DFT results

SOGGA gives the P_C defect in orthorhombic SnSi3CGe3 (Pmm2, No. 25) (1 in 4) (remark: doubtful: it includes the strain energy of another functional's geometry) a ΔE_sub of -1.88 eV.